the aqueous [CoBr(H2O)5]⁺ ion (octahedral quartet, three unpaired electrons) was studied in B3LYP-D4/C-PCM with 12 explicit outer waters, where its mean bond length from Co to Br equals 2.640 Å, its mean bond length from Co to water equals 2.146 Å, its number of hydrogen bonds donated to the outer waters equals 10 and its number of hydrogen bonds accepted from the outer waters equals 6.